Computed values

* YPd₂Sn₂ (space group P4/nmm), (100) facet, slab thickness = 6.6 Å: GGA-PBEsol surface energy γ 1.12 J m⁻²
* ordered Y₂AgIn₀.₅Ga₀.₅ (space group R-3m): GGA-PBEsol (remark: without LO-TO splitting) highest Γ-point phonon frequency 158 cm-1
* CaAu₂Ge₂ (space group I4/mmm), neutral Ca-on-Au antisite defect (Ca_Au), 25-atom cell, μi = μi(pure element): vdW-DF (remark: doubtful: it includes the strain energy of another functional's geometry) E_form -0.11 eV
* Ta7Nb7V7C12P2 (space group P1), middle pair: PET-OMat-S (machine-learned potential) pair binding energy (negative = bound) 0.068 eV
* ZrTaSn2S8 (space group P2/m), neutral S vacancy (site 1 of 4), 24-atom cell: r2SCAN+D3(BJ) average DOS within approximately ±0.4 eV of the Fermi level 0.243 states/eV per atom
* Ca₃AuSn₃Ge₂ (space group P-62m), (10-10) facet, slab thickness = 13.0 Å: GGA-PBEsol E_vac − EF 3.12 eV
* RuRhPt2Al4 (space group P4mm), (110) surface, 8.7 Å film: GGA-PBEsol calculated VBM–CBM gap 0.00 eV
* Nb₄Mo₅ (space group P-3m1): r²SCAN average DOS within approximately ±0.4 eV of the Fermi level 0.545 states/eV per atom